rev-vdW-DF2 run on CH₃NCH₂ adsorbed on the N-terminated (10-11) surface of ε-TaN (remark: this method missed its lab check on binding energies) finished: harmonic free energy of adsorption at 10 Pa (200 °C) = -1.89 eV, harmonic free energy of adsorption at 10 Pa (300 °C) = -1.61 eV, harmonic free energy of adsorption at 10 Pa (400 °C) = -1.34 eV
rev-vdW-DF2 run on C2H6 adsorbed on N/Ti-terminated TiN(100) (remark: this method missed its lab check on binding energies) finished: harmonic free energy of adsorption at 10 Pa (200 °C) = 0.74 eV, harmonic free energy of adsorption at 10 Pa (300 °C) = 0.93 eV, harmonic free energy of adsorption at 10 Pa (400 °C) = 1.12 eV
RPBE//rev-vdW-DF2 run on Al(CH₃)₂Cl adsorbed on the W (110) facet (remark: the same calculation in rev-vdW-DF2 missed its lab check on binding energies; some starts fell apart, so it may be short-lived) finished: harmonic free energy of adsorption at 10 Pa (200 °C) = 0.37 eV, harmonic free energy of adsorption at 10 Pa (300 °C) = 0.65 eV, harmonic free energy of adsorption at 10 Pa (400 °C) = 0.92 eV
optB88-vdW//rev-vdW-DF2 run on SiO surface species on a NiSi₂(111) slab with silicon termination (remark: the same calculation in rev-vdW-DF2 missed its lab check on binding energies) finished: harmonic free energy of adsorption at 10 Pa (200 °C) = -1.29 eV, harmonic free energy of adsorption at 10 Pa (300 °C) = -1.03 eV, harmonic free energy of adsorption at 10 Pa (400 °C) = -0.78 eV
rev-vdW-DF2 run on TaF₄ surface species on an Al₃Ta(110) slab with aluminum termination (remark: this method missed its lab check on binding energies) finished: harmonic free energy of adsorption at 10 Pa (200 °C) = -1.68 eV, harmonic free energy of adsorption at 10 Pa (300 °C) = -1.39 eV, harmonic free energy of adsorption at 10 Pa (400 °C) = -1.11 eV
r2SCAN+rVV10//rev-vdW-DF2 run on CH₃NC(CH₃)NCH₂ on (010)-oriented ScSi with a mixed Sc/Si terminating layer (crystal axes chosen so that c < a < b) (remark: the same calculation in rev-vdW-DF2 missed its lab check on binding energies; the program warned about an electronic state) finished: harmonic free energy of adsorption at 10 Pa (200 °C) = -2.09 eV, harmonic free energy of adsorption at 10 Pa (300 °C) = -1.79 eV, harmonic free energy of adsorption at 10 Pa (400 °C) = -1.50 eV
r2SCAN+rVV10//rev-vdW-DF2 run on cyclo[CH₂CH₂CH₂CH₂CH₂CH₂CHCH] ring on Al-terminated CuAl₂(001) (θ phase) (remark: the same calculation in rev-vdW-DF2 missed its lab check on binding energies) finished: harmonic free energy of adsorption at 10 Pa (200 °C) = -0.01 eV, harmonic free energy of adsorption at 10 Pa (300 °C) = 0.27 eV, harmonic free energy of adsorption at 10 Pa (400 °C) = 0.56 eV
optB88-vdW//rev-vdW-DF2 run on SiBr₂Cl₂(ads) on Si-terminated TiSi₂(111), C54 phase (remark: the same calculation in rev-vdW-DF2 missed its lab check on binding energies) finished: harmonic free energy of adsorption at 10 Pa (200 °C) = 0.74 eV, harmonic free energy of adsorption at 10 Pa (300 °C) = 1.00 eV, harmonic free energy of adsorption at 10 Pa (400 °C) = 1.25 eV
r2SCAN+rVV10//rev-vdW-DF2 run on SiO adsorbed on Al-terminated γ-TiAl(110) (remark: the same calculation in rev-vdW-DF2 missed its lab check on binding energies; some starts fell apart, so it may be short-lived; the slab's lower magnetic state isn't used) finished: harmonic free energy of adsorption at 10 Pa (200 °C) = -2.07 eV, harmonic free energy of adsorption at 10 Pa (300 °C) = -1.82 eV, harmonic free energy of adsorption at 10 Pa (400 °C) = -1.57 eV
RPBE//rev-vdW-DF2 run on CH3 adsorbed on Mo(111) (remark: the same calculation in rev-vdW-DF2 missed its lab check on binding energies) finished: harmonic free energy of adsorption at 10 Pa (200 °C) = -0.67 eV, harmonic free energy of adsorption at 10 Pa (300 °C) = -0.43 eV, harmonic free energy of adsorption at 10 Pa (400 °C) = -0.19 eV
optB88-vdW//rev-vdW-DF2 run on adsorbed I atom on NiAl(110) with mixed Al–Ni termination (remark: the same calculation in rev-vdW-DF2 missed its lab check on binding energies) finished: harmonic free energy of adsorption at 10 Pa (200 °C) = -1.69 eV, harmonic free energy of adsorption at 10 Pa (300 °C) = -1.49 eV, harmonic free energy of adsorption at 10 Pa (400 °C) = -1.29 eV
r2SCAN+rVV10//rev-vdW-DF2 run on AlH₃ adsorbed on the Rh (111) facet (remark: the same calculation in rev-vdW-DF2 missed its lab check on binding energies; the slab's lower magnetic state isn't used) finished: harmonic free energy of adsorption at 10 Pa (200 °C) = -3.06 eV, harmonic free energy of adsorption at 10 Pa (300 °C) = -2.83 eV, harmonic free energy of adsorption at 10 Pa (400 °C) = -2.60 eV
rev-vdW-DF2 run on SiH4 adsorbed on Ni/Si-terminated NiSi(111) (remark: this method missed its lab check on binding energies) finished: harmonic free energy of adsorption at 10 Pa (200 °C) = 0.67 eV, harmonic free energy of adsorption at 10 Pa (300 °C) = 0.85 eV, harmonic free energy of adsorption at 10 Pa (400 °C) = 1.03 eV
r2SCAN+rVV10//rev-vdW-DF2 run on HF adsorbed on Si-terminated Mo3Si(110) (remark: the same calculation in rev-vdW-DF2 missed its lab check on binding energies) finished: harmonic free energy of adsorption at 10 Pa (200 °C) = 0.64 eV, harmonic free energy of adsorption at 10 Pa (300 °C) = 0.83 eV, harmonic free energy of adsorption at 10 Pa (400 °C) = 1.02 eV
rev-vdW-DF2 run on AlH(CH₃)Cl surface species on a RuAl(100) slab with aluminum termination (remark: this method missed its lab check on binding energies) finished: harmonic free energy of adsorption at 10 Pa (200 °C) = -0.87 eV, harmonic free energy of adsorption at 10 Pa (300 °C) = -0.59 eV, harmonic free energy of adsorption at 10 Pa (400 °C) = -0.32 eV
rev-vdW-DF2 run on ZrF4 adsorbed on Si-terminated ZrSi2(021) (axes c < a < b) (remark: this method missed its lab check on binding energies) finished: harmonic free energy of adsorption at 10 Pa (200 °C) = 0.15 eV, harmonic free energy of adsorption at 10 Pa (300 °C) = 0.42 eV, harmonic free energy of adsorption at 10 Pa (400 °C) = 0.68 eV
optB88-vdW//rev-vdW-DF2 run on PH₃ adsorbed on the Co (0001) facet (remark: the same calculation in rev-vdW-DF2 missed its lab check on binding energies; some starts fell apart, so it may be short-lived) finished: harmonic free energy of adsorption at 10 Pa (200 °C) = -0.17 eV, harmonic free energy of adsorption at 10 Pa (300 °C) = 0.05 eV, harmonic free energy of adsorption at 10 Pa (400 °C) = 0.27 eV
RPBE//rev-vdW-DF2 run on surface-bound MoI₃ on (001)-oriented, Mo/N-terminated beta-phase Mo₂N (remark: the same calculation in rev-vdW-DF2 missed its lab check on binding energies; some starts fell apart, so it may be short-lived) finished: harmonic free energy of adsorption at 10 Pa (200 °C) = -1.89 eV, harmonic free energy of adsorption at 10 Pa (300 °C) = -1.60 eV, harmonic free energy of adsorption at 10 Pa (400 °C) = -1.32 eV
r2SCAN+rVV10//rev-vdW-DF2 run on Ru(EtCp)2 adsorbed on Ru(10-11) (remark: the same calculation in rev-vdW-DF2 missed its lab check on binding energies) finished: harmonic free energy of adsorption at 10 Pa (200 °C) = -0.78 eV, harmonic free energy of adsorption at 10 Pa (300 °C) = -0.50 eV, harmonic free energy of adsorption at 10 Pa (400 °C) = -0.22 eV
optB88-vdW//rev-vdW-DF2 run on HCHO surface species on a CoSi₂(111) slab with silicon termination (remark: the same calculation in rev-vdW-DF2 missed its lab check on binding energies) finished: harmonic free energy of adsorption at 10 Pa (200 °C) = 0.11 eV, harmonic free energy of adsorption at 10 Pa (300 °C) = 0.37 eV, harmonic free energy of adsorption at 10 Pa (400 °C) = 0.63 eV
rev-vdW-DF2 run on CpH adsorbed on Si-terminated HfSi(210) (axes b < c < a) (remark: this method missed its lab check on binding energies) finished: harmonic free energy of adsorption at 10 Pa (200 °C) = 0.18 eV, harmonic free energy of adsorption at 10 Pa (300 °C) = 0.45 eV, harmonic free energy of adsorption at 10 Pa (400 °C) = 0.73 eV
optB88-vdW//rev-vdW-DF2 run on C(CH₂CH₃)CH₂CH₂CH₂CH ring adsorbed on Al/Co-terminated CoAl(110) (remark: the same calculation in rev-vdW-DF2 missed its lab check on binding energies) finished: harmonic free energy of adsorption at 10 Pa (200 °C) = 0.34 eV, harmonic free energy of adsorption at 10 Pa (300 °C) = 0.63 eV, harmonic free energy of adsorption at 10 Pa (400 °C) = 0.91 eV
rev-vdW-DF2 run on SiBr3N(CH3)2 adsorbed on Si-terminated tetragonal WSi2(112) (remark: this method missed its lab check on binding energies) finished: harmonic free energy of adsorption at 10 Pa (200 °C) = 0.47 eV, harmonic free energy of adsorption at 10 Pa (300 °C) = 0.77 eV, harmonic free energy of adsorption at 10 Pa (400 °C) = 1.07 eV
rev-vdW-DF2 run on cyclo-CH₂CH₂CH₂CH₂CH₂CH₂CH₂CH₂ adsorbed on Ir(111) (remark: this method missed its lab check on binding energies) finished: harmonic free energy of adsorption at 10 Pa (200 °C) = 0.38 eV, harmonic free energy of adsorption at 10 Pa (300 °C) = 0.64 eV, harmonic free energy of adsorption at 10 Pa (400 °C) = 0.89 eV